LDA gives Ga3Pd2Ca in P6/mmm a calculated band gap of 0.0 eV.